First-principles data

* Mo2S3Se (Pmc21), sheet, 2 layers: HSE06+D3 calculated direct band gap 1.843 eV
* Sc2InN3(001) surface (Cmcm), 9.1 Å film: HSEsol calculated direct band gap 2.606 eV
* potassium trichloride (KCl3) (P-1), (001) facet, 22.8 Å film: HSEsol calculated direct band gap 3.675 eV
* Cd2SnS2Se(11-20) surface (P3m1), 7.9 Å film: DFT-r2SCAN calculated direct band gap 0.945 eV
* α-BaCu2S2(001) surface, 5.1 Å film: DFT-HSE06 calculated direct band gap 1.812 eV [measured: bulk BaCu2S2 (α, Pnma): band gap = 2.3 eV]
* Bi2InS4Cl(010) surface (C2/m), 9.7 Å film: DFT-HSE06 calculated direct band gap 2.455 eV
* Ca5ZnO6(010) surface (C2/m), 14.9 Å film: HISS calculated direct band gap 3.615 eV
* Pb3Sn2Se4Te(11-20) surface (R3m), 4.3 Å film: DFT-HSE06 calculated direct band gap 1.826 eV
* LuBiO2(11-20) surface (R-3m), 6.8 Å film: HSEsol calculated direct band gap 0.483 eV
* Li2CaAg2P2 (R-3m), (10-11) surface, 10.9 Å film: HSE12 calculated direct band gap 1.126 eV
* La3AgO6 (P2/m): DFT-HSE06 calculated direct band gap 2.700 eV
* TiSnPtSe6 (P312), sheet, 1 layer: HISS+SOC calculated direct band gap 1.554 eV
* Ba2OHI(100) surface (C2/m), 18.2 Å film: r²SCAN+D3(BJ)-ATM calculated direct band gap 3.675 eV
* HgZn3Te4(010) surface (Cm), 8.7 Å film: DFT-r2SCAN calculated direct band gap 1.763 eV
* CaSn2S5 (Pmmn), sheet, 2 layers: HISS calculated direct band gap 2.824 eV, harmonic mean of the directional hole effective masses 0.658 m_e
* MgGaAs (C2), (001) surface, 22.5 Å film: DFT-HSE06 (remark: doubtful: the cells may differ in a second way, such as a distortion that only some of them made, so their differences needn't come from the stated change) calculated direct band gap 0.825 eV